First-principles data

Formula; Case; Theory; Remark; Result
initially unpassivated molybdenum (100) surface with nitrogen adsorbed to an areal density of 1.3 atoms/nm²; reaction NH3(g) → N(surface) + 3/2 H2(g), 0.79 nm^2 surface supercell; RPBE//r²SCAN+rVV10; "r2SCAN+rVV10 missed its lab check; r2SCAN+rVV10's magnetism here may be an artefact"; mean differential reaction energy over the range from zero to this coverage -1.10 eV
Ge–La pair (neutral atoms, isolated); state: lowest found, ratio: interaction energy / unscreened nuclear repulsion energy; scalar-relativistic r²SCAN; "not checked against measurements; r2SCAN's free La atom has a configuration that isn't the lowest in CCSD(T)"; "screening function of the repulsive pair potential at 1.6 Å 0.000997; screening function of the repulsive pair potential at 1.8 Å 0.000377; screening function of the repulsive pair potential at 2 Å 2.11e-05; screening function of the repulsive pair potential at 2.2 Å -0.000166; screening function of the repulsive pair potential at 2.4 Å -0.000249"
TiO2:Ga (rutile, 2 Ga_Ti + 1 V_O in 8 f.u.); most stable arrangement found, (001)-oriented film, 0% in-plane biaxial strain, P1 symmetry, axes of the ideal rutile cell, a ≤ b, monodomain, clamped-cell response at 0 K; PBEsol; "the same calculation in r2SCAN+rVV10 missed its lab check; functionals disagree on whether it's polar; the cell is polar, so this may be a frozen ferroelectric's response; undoped rutile TiO2 comes out much too soft"; "smallest principal static dielectric constant ε_s,min 56.2; intermediate principal value of the static permittivity tensor 93.5; largest eigenvalue of the static dielectric tensor 135"
CH3 adsorbed on the Ru(0001) surface with 1.9 preadsorbed EtCp ligands per nm²; cell cross-section 1.59 nm^2; rev-vdW-DF2; -; "nearest-neighbour C_ads–Ru_surf distance 2.29 Å; adsorbate C–H bond length 1.12 Å"